(101) surface of α-cristobalite SiO2 with 4.9 Q³ silanols per nm², reaction O-SiCl3* + H2O + pyridine → O-SiCl2(OH)* + pyridine·HCl (co-reactant's ligand exchange; following O-H* + SiCl4 → O-SiCl3* + HCl; the grafted Si is bonded to one O of the surface), 1.63 nm² surface cell | r2SCAN+rVV10 (remark: the saddle covers only a later part of the step) | change in the cell's outward dipole (at the transition state, from the surface before the step): 0.39 e Å | Hirshfeld charge of the reacting Si atom (at the transition state): 0.46 e | Hirshfeld charge of the reacting Cl atom (at the transition state): -0.26 e | Hirshfeld charge of the reacting O atom (at the transition state): -0.28 e | Hirshfeld charge of the reacting H atom (at the transition state): 0.08 e
Ge(110) with a monolayer of H (one on each outermost Ge atom), etch step (*Ge)(*GeH)2Ge(OH) + H2O(g) + NH3(g) → (*Ge)(*GeH)Ge(OH)2 + *GeH2 + NH3(g) (H2O breaking the Ge-Ge chain bond, with NH3 as the proton's relay), 1.36 nm² supercell | r2SCAN+rVV10 | change in the cell's outward dipole (at the transition state, from the surface before the step): 0.63 e Å | Hirshfeld charge of the reacting O atom (at the transition state): -0.30 e | Hirshfeld charge of the reacting N atom (at the transition state): -0.14 e | change in the cell's outward dipole (after the step, with any gaseous product gone, from the surface before the step): 0.00 e Å